{"compound": "barium platinum gold antimonide (Ba2PtAu3Sb4)", "space_group": "P-4m2, no. 115", "method": "r²SCAN+rVV10", "optical dielectric constant (real part, 633 nm)": 2.4, "imaginary relative permittivity (2nk) at 633 nm": 15}
{"compound": "intermetallic Sc3Ni4Sn4", "space_group": "Immm, no. 71", "method": "DFT-r2SCAN", "optical dielectric constant (real part, 633 nm)": 2.3, "imaginary relative permittivity (2nk) at 633 nm": 16}
{"compound": "intermetallic MgIn5Sn2", "space_group": "Pbam, no. 55", "method": "DFT-r2SCAN", "optical dielectric constant (real part, 633 nm)": -40, "imaginary relative permittivity (2nk) at 633 nm": 19}
{"compound": "intermetallic La2IrPd3Sn4", "space_group": "P-4m2, no. 115", "method": "DFT-r2SCAN", "optical dielectric constant (real part, 633 nm)": -3.9, "imaginary relative permittivity (2nk) at 633 nm": 13}
{"compound": "Ni4ZnIn", "space_group": "C2/m", "method": "DFT-r2SCAN", "optical dielectric constant (real part, 633 nm)": -5.4, "imaginary relative permittivity (2nk) at 633 nm": 13}
{"compound": "intermetallic SrAgSn3", "space_group": "I4mm, no. 107", "method": "DFT-r2SCAN", "optical dielectric constant (real part, 633 nm)": 4.4, "imaginary relative permittivity (2nk) at 633 nm": 21}
{"compound": "Mn4GaGeC2", "space_group": "P-6m2", "method": "DFT-r2SCAN", "optical dielectric constant (real part, 633 nm)": 8.3, "imaginary relative permittivity (2nk) at 633 nm": 24}
{"compound": "intermetallic ScMgZrAl", "space_group": "F-43m, no. 216", "method": "DFT-r2SCAN", "optical dielectric constant (real part, 633 nm)": -4.2, "imaginary relative permittivity (2nk) at 633 nm": 19}